Simulation summary

According to vdW-DF, Ti3RuCd2 in P4/mmm has a magnetization M of 0.11 Bohr magnetons per atom.

According to HSE06, KTlO2 in R-3m has a lowest zone-centre optic mode frequency (negative when imaginary) of 101.7 cm-1.

At the r²SCAN+SOC level, MgHg2Zn2S5 in Imm2 shows an E_f of -0.82 eV atom⁻¹.

At the PET-OMat-S (machine-learned potential) level, Fe3Ga2Al in P4/mmm shows a polycrystalline shear modulus in the Voigt-Reuss-Hill approximation of 63.66 GPa, a VRH-averaged elastic modulus E of 168.9 GPa, a C11 of 201.1 GPa, a C12 of 142.0 GPa, a C13 of 143.4 GPa and a C33 of 201.2 GPa.

According to r2SCAN, MgRh2Si in Fm-3m has a V/N of 13.2 Å³/atom.

According to PBEsol, KCoO2 in P4/nmm (-2% biaxial strain in the (001) plane) (remark: not the ground state; without LO-TO splitting) has a highest-frequency Γ mode without LO–TO splitting of 734 cm-1.

At the SevenNet-0 (machine-learned potential) level, In3GaAs3Sb in Cm shows a bulk elastic modulus of 42 GPa.

According to HSE06, Mg3BN3 in P4/mmm (biaxial ε_∥ = +2%, (001) plane) has a calculated smallest direct gap of 1.296 eV.

At the r2SCAN level, Ta3Mo in P2/m shows an avg. NN distance at the Mo site (8 neighbors) of 2.808 angstrom.

At the PBEsol level, Cu2SnCl6 in R3 (biaxial ε_∥ = +3%, (0001) plane) shows a calculated VBM–CBM gap of 0.70 eV.

According to HSE06, SnGe6C in R3m has an E_f of 0.28 eV atom⁻¹.

At the WC level, L12-ordered CrPt3 (ε_biax = +1.5% in the (001) plane, all other strains zero) (remark: doubtful) shows an average band velocity magnitude at E_F of 2.787 10⁵ m/s.

At the SevenNet-l3i5 (machine-learned potential) level, TaIr2Cu in P4/mmm shows an E_f of -0.44 eV atom⁻¹.

Experimentally, unstrained AlN (2H, P63mc) has a thermal conductivity of 2.85 W/(cm K). Experimentally, unstrained AlN (P63mc) has a thermal conductivity of 260 W/(m K) (ceramic, >99.8% purity) and a thermal conductivity of 180 W/(m K) (ceramic, sintered). According to PBEsol, AlN (biaxial ε_∥ = -2.25%, (11-20) plane) has a lowest zone-centre optic mode frequency (negative when imaginary) of 234.9 cm-1, a direction-averaged lattice contribution to the thermal conductivity at 300 K of 345.2 W/(m K), a phonon thermal conductivity perpendicular to the c-axis at 300 K of 351.8 W/(m K), a c-axis phonon thermal conductivity κ_ph at T = 300 K of 331.9 W/(m K) and an orientation-averaged phonon thermal conductivity at 300 K for isotopically pure material of 345.6 W/(m K).

At the vdW-DF2 level, Y2ZnAlC in P4/mmm shows a density of states within about 0.2 eV of the Fermi energy of 0.673 states/eV per atom.

According to WC, TiZrGe2As2 in P4mm has an E_f of -0.71 eV atom⁻¹.